DFT results

When the Mg-Pd-Au-Sn compound MgPdAuSn (F-43m, cubic) is calculated with DFT-r2SCAN, the states at Fermi level with spin-orbit coupling is 0.26 per eV per atom. We ran r2SCAN+rVV10 on the manganese ruthenium telluride Mn2RuTe6 (P-31m, trigonal) and found that its states at Fermi level with spin-orbit coupling is 0.56 per eV per atom. When the Pt-Zn-Ga compound Pt6ZnGa (P4/mmm, tetragonal) is calculated with DFT-r2SCAN, the states at Fermi level with spin-orbit coupling is 0.78 per eV per atom. When ordered Hf0.5Ti0.5Ag (P4mm, tetragonal) is calculated with DFT-r2SCAN, the states at Fermi level with spin-orbit coupling is 0.57 per eV per atom.